First-principles data

trigonal RuNi3Cu2 (P3m1, No. 156) by HISS → density of states within about 0.2 eV of the Fermi level 0.311 states/eV per atom, spin polarisation near the Fermi level -25.86 %, largest spin moment on one atom 1.331 μB
Mg4Rh3Cu (I4/mmm), (100) surface, 4.4 Å film by r2SCAN → density of states within about 0.2 eV of the Fermi level 0.742 states/eV per atom
Mg2IrSi2 (P4/mbm), (100) surface, 9.3 Å film by r2SCAN → density of states within about 0.2 eV of the Fermi level 0.379 states/eV per atom
triclinic AuAsTe (P-1, No. 2), (010)-oriented surface, 10.7 Å slab by HSE06 → density of states within about 0.2 eV of the Fermi level 0.271 states/eV per atom
tetragonal HfPdZn4 (P4/mmm, No. 123) by HSE06 → density of states within about 0.2 eV of the Fermi level 0.392 states/eV per atom
cubic Sc6Sn2N (Fm-3m, No. 225), (111)-oriented surface, 15.4 Å slab by PBEsol → density of states within about 0.2 eV of the Fermi level 1.192 states/eV per atom
orthorhombic Hf2Nb2CN2 (Imm2, No. 44) by PBEsol → density of states within about 0.2 eV of the Fermi level 0.390 states/eV per atom
cubic PtBiSe (P213, No. 198), (001)-oriented surface, 12.9 Å slab by r2SCAN+SOC → density of states within about 0.2 eV of the Fermi level 0.310 states/eV per atom
Fe2Co3Ni2 (C2/m), (100) surface, 7.7 Å film by PBEsol → density of states within about 0.2 eV of the Fermi level 0.997 states/eV per atom, spin polarisation near the Fermi level -66.55 %, largest spin moment on one atom 2.981 μB
orthorhombic Ti5Nb (Amm2, No. 38), (010)-oriented surface, 8.2 Å slab by r2SCAN+D3(BJ)-ATM → density of states within about 0.2 eV of the Fermi level 1.349 states/eV per atom
6R-CaSi2 (R-3m, No. 166), (11-20)-oriented surface, 3.9 Å slab by PBEsol → density of states within about 0.2 eV of the Fermi level 0.471 states/eV per atom
orthorhombic IrCoNiAl3 (Amm2, No. 38), (010)-oriented surface, 8.2 Å slab by PBEsol (remark: doubtful) → density of states within about 0.2 eV of the Fermi level 0.465 states/eV per atom
orthorhombic PdPt3Ge2 (Pmc21, No. 26), (110)-oriented surface, 9.9 Å slab by optB88-vdW → density of states within about 0.2 eV of the Fermi level 0.359 states/eV per atom
VCo4Ga3 (I4/mmm) by r2SCAN → density of states within about 0.2 eV of the Fermi level 0.338 states/eV per atom, spin polarisation near the Fermi level 24.39 %, shear modulus (Hill average) 98.29 GPa, Young's modulus (Hill average) 252.7 GPa, elastic constant C11 341.6 GPa, elastic constant C12 97.64 GPa
TiCoAl (P63/mmc), (10-10) surface, 10.8 Å film by r2SCAN → density of states within about 0.2 eV of the Fermi level 0.457 states/eV per atom
tetragonal Ti3Ru2Pt (P4/mmm, No. 123), (110)-oriented surface, 8.8 Å slab by r2SCAN → density of states within about 0.2 eV of the Fermi level 0.587 states/eV per atom